Computed values

At the r2SCAN+rVV10 level, the band of the O-H stretch of weakly hydrogen-bonded OH bonded to Si (the lower in wavenumber of 2 such; one mode per cell) at the reacting site after the step O-SiMe3* + ZnEt2 → O-ZnEt* + SiMe3Et (earlier: SiMe3(NMe2) binds at O-H and loses NMe2 as HNMe2) on α-cristobalite SiO$_{2}$(101) slab bearing 4.9 single silanols (≡Si-OH) per square nanometer of surface (1.6 nm² surface cell) (remark: the product may have lower forms) shows an average bond length for the stretching mode of 0.970 Å, a longitudinal interatomic force constant (Cartesian IFC) of the bond of 46.7 eV/Å² and a H···O H-bond distance of 2.31 Å.